DFT results

Ba4S3O in Pm-3m, No. 221 by PET-OMAD-S (machine-learned potential) → volume 29.7 Å³/atom
Al2PSb in P3m1, No. 156, -1.5% isotropic strain within the (0001) plane by PET-OMat-S (machine-learned potential) → volume 24.7 Å³/atom